Computed values

1. monoclinic WAs₂O₇ in P2₁/c, #14: r²SCAN+U first-stage gravimetric O₂ release capacity 3.6 %